Calculated properties

* YInCO (P63mc): r2SCAN meta-GGA volume 15.7 Å³/atom